Computed values

When a nanosheet of MnS2 is calculated with r2SCAN meta-GGA, the electron affinity is 5.40 eV.
When a (100) slab of ordered K0.2Na0.8I [#71] (slab thickness = 4.6 Å) is calculated with DFT (PBEsol), the electron affinity is 2.18 eV.
We ran optB86b-vdW on a (110) slab of Sn3Se4 [#12] (slab thickness = 3.8 Å) and found that its electron affinity is 4.71 eV.
We ran EV93 on the (110) surface of Al2GeS [I-42d] (9.9 Å film) and found that its electron affinity is 4.10 eV.
When a (110) slab of AgAlO2 [#122] (slab thickness = 7.0 Å) is calculated with HISS, the electron affinity is 3.64 eV.
We ran DFT (PBEsol) on a (010) slab of SrNiF4 (thickness: approx. 7 Å, indexing: ordered cell, substitution: Br for outermost F) and found that its electron affinity is 5.79 eV.
We ran HSE06 hybrid DFT on a (001) slab of GaBr2 (ca. 10 Å thick, outermost bromine exchanged for chlorine) and found that its electron affinity is 3.30 eV.
When a sheet of ReSeTe is calculated with HSE12s+SOC, the electron affinity is 3.74 eV.
When a (10-10) slab of CaCuBi [#189] (slab thickness = 12.4 Å) is calculated with HISS (remark: doubtful), the electron affinity is 2.55 eV.
When a (110) slab of beta-TaNO (slab thickness = 3.5 Å) is calculated with HSE06 hybrid DFT, the electron affinity is 3.52 eV.
When a (101) slab of Li2GeF6 [#136] (slab thickness = 8.1 Å) is calculated with N12, the electron affinity is 2.47 eV.
When a (010) slab of Ga3NAsSb [#8] (slab thickness = 3.8 Å) is calculated with r2SCAN+SOC, the electron affinity is 3.56 eV.
We ran DFT (PBEsol) on a (010) slab of NaAuI3 [#12] (slab thickness = 8.1 Å) and found that its electron affinity is 5.24 eV.
We ran r2SCAN meta-GGA on a (11-20) slab of BaIrGaO6 [#149] (slab thickness = 5.2 Å) and found that its electron affinity is 5.02 eV.
When the (010) surface of LiCNS [Pnma] (3.6 Å film) is calculated with PBEsol+D3(BJ), the electron affinity is 1.37 eV.
When CdS (P63mc) is measured, the electron affinity is 4.5 eV (approximate value). When the (010) surface of CdS [Pmmn] (12.7 Å film) is calculated with HSE06 hybrid DFT, the electron affinity is 4.05 eV.
We ran HSE06 hybrid DFT on a (110) film of RbK4F5 (about 11 Å thick ({321} on the underlying cubic axes)) and found that its electron affinity is 0.81 eV.
We ran r2SCAN+D3(BJ)+SOC on a (100) slab of Mg3Hf2TiN6 [#12] (slab thickness = 19.8 Å) and found that its electron affinity is 2.81 eV.
When the (001) surface of Pb4CdS5 [I4/m] (11.7 Å film) is calculated with DFT-LDA, the electron affinity is 3.42 eV.
We ran DFT (PBEsol) on a (100) slab of BaCaCdAs2 [#36] (slab thickness = 6.6 Å) and found that its electron affinity is 3.36 eV.
We ran r2SCAN+D3(BJ) on a (010) slab of ordered Cd0.8Zn0.2S0.8Se0.2 [#44] (slab thickness = 8.1 Å) and found that its electron affinity is 4.08 eV.
We ran r2SCAN meta-GGA on a sheet of HfZrS6 (remark: doubtful) and found that its electron affinity is 4.82 eV.
When the (010) surface of Hg3STe2 [Imm2] (13.4 Å film) is calculated with HSE06 hybrid DFT, the electron affinity is 4.51 eV.
We ran DFT (PBEsol) on the (11-20) surface of CdHgSSe [P3m1] (4.2 Å film) and found that its electron affinity is 3.94 eV.